With ωB97M-V//ωB97X-D3(BJ), we obtain for the reaction SeO2(OH)2(g) + e⁻ → SeO2(OH)⁺(g) + OH⁻(g) + e⁻ (remark: not checked against measurements) an Eth (thermochemical, 0 K) of 11.52 eV.
With PBE0-D3(BJ)//ωB97X-D3(BJ), we obtain for the formation of the BI⁺/H⁻ ion pair in electron collisions with free BHI molecules (remark: not checked against measurements) an Eth (thermochemical, 0 K) of 11.53 eV.